Calculated properties

r2SCAN+rVV10 run on Cl-terminated α-cristobalite SiO₂(101) (4.9 Cl/nm²), Al atom (in C2H6Al; bonded to 2 C, and to Cl of the surface) of reacted AlMe3 (split into C2H6AlCl (with Cl from the slab, with no bond to the surface) and CH3 (on Si)), coverage 0.61 × 10¹⁴ cm⁻² (remark: other products may be lower) finished: r(Al-C) = 1.94 Å, Al(adsorbate)-Cl(surface) bond distance = 2.13 Å, height relative to the topmost heavy atom of the surface before adsorption = 1.5 Å